Compound	Case	Functional	Remark	Result
a free-standing (-111) film of 6 cation layers cut from monoclinic (P21/c) HfO2	2×1 cell, bare, doped with 2 Y for Hf and 1 O vacancy per 87 Å² cell, dopants in the middle layers	r²SCAN+rVV10	not checked against measurements	doping reaction energy (reactant: bixbyite Y2O3, by-product: monoclinic HfO2) 0.867 eV per Y; unsigned change in vacuum-level step relative to the undoped film 0.21 eV
M-phase (P21/c) Hf0.5Zr0.5O2 (-111) film with 6 layers of metal ions and vacuum on both sides	Hf and Zr in alternate planes, with 2 H2O taken up on each face, doped with 2 Y for Hf and 1 O vacancy per 44 Å² cell, dopants in the outermost cation layer at the face with the higher vacuum level before doping	one-shot HSE06 on r²SCAN+rVV10 orbitals and geometries	not checked against measurements	doping reaction energy (reactant: bixbyite Y2O3, by-product: monoclinic HfO2) -0.153 eV per Y
M-phase (P21/c) ZrO2 (001) film with 6 layers of metal ions and vacuum on both sides	dopants in the middle layers: 1 Y for Zr and 1 interstitial H in a bare 2×1 cell of 54 Å²	r²SCAN+rVV10	not checked against measurements	solution energy, taking up bixbyite Y2O3 and H2O and giving off monoclinic ZrO2 -0.143 eV per Y; unsigned change in vacuum-level step relative to the undoped film 0.04 eV
free-standing wurtzite (P6_3mc) GaN(10-10) slab with 6 cation layers	2×1 lateral cell (33 Å²), no adsorbates, 1 substitutional Y at Ga sites, dopants in the subsurface cation layer	PBEsol on r²SCAN+rVV10 geometries	not checked against measurements	solution energy (taking up rock-salt YN and giving off wurtzite GaN) 1.185 eV per Y; change in vacuum-level offset upon doping (face nearer the dopants minus far face) -0.50 eV
6-cation-layer unsupported (101) slab of anatase TiO2 (space group I41/amd)	2×1 surface cell, unpassivated surfaces, 2 Y_Ti and 1 V_O per 39 Å² supercell, dopants in the first (outermost) cation layer	r²SCAN on r²SCAN+rVV10 geometries	not checked against measurements	solution energy (taking up bixbyite Y2O3 and giving off rutile TiO2) 0.677 eV per Y; change in vacuum-level offset upon doping (face nearer the dopants minus far face) -1.26 eV